Compound  Symmetry  System  Method  Electronic DOS in a window of about ±0.4 eV centered on the Fermi energy [states/eV per atom]
CoPdO2 delafossite  -  Al_Co, substituted fraction x = 1/7  PBE  0.304
Ni2ZnGe  Fm-3m  neutral Ni-on-Zn antisite, 32-atom cell  WC  0.546
Ni4GeSi3  Pm, #6  -  PBEsol  0.303
TaNb2P3  P-6m2  -  optB88-vdW  0.290